Calculated properties

[CCSD(T)//PBE0-D3(BJ)] gas-phase reaction PtBr4 → PtBr3 + Br (remark: not checked against measurements; a ground state's spin is unsure; the program warned about an electronic state): BDE at 298 K = 135.4 kJ mol⁻¹
[rev-vdW-DF2] subsurface interstitial N under the Co/Si-terminated CoSi(100) surface, 1.3 N atoms/nm², most stable site 2.15 to 4.3 Å deep (remark: this method missed its lab check on pure metals): ΔE relative to on-surface N = 2.20 eV